Formula; System; Theory; Remark; ¹¹⁵In C_Q [MHz]
amorphous InGaZnO4 with a low mass density of 5.53 g cm⁻³; In atom (bonded to 5 O at 2.04 to 2.30 Å), quenched structure 5, no defects; HSE06 on r2SCAN geometries; "such values missed their lab check, which had only other elements; a learned potential made the glass"; 186